{"compound": "polar orthorhombic HfO2 (space group 29) with cation-site Y at 12.5% and compensating O vacancies on 3.12% of the O sublattice", "system": "(111) film at 0% biaxial strain, one quasi-random Hf28Y4O62 cell, uniform polarization reversal with oxygen crossing the cation planes, through Pbcm", "method": "r2SCAN+rVV10", "remark": "not checked against measurements", "switching barrier [meV per formula unit]": 184.2, "energy of the reversed state relative to the start, with the dopants left in place [meV per formula unit]": 21.8, "spontaneous polarization (half the charge switched along c) [μC/cm²]": 70.3, "spontaneous polarization (normal to the film) [μC/cm²]": 40.8}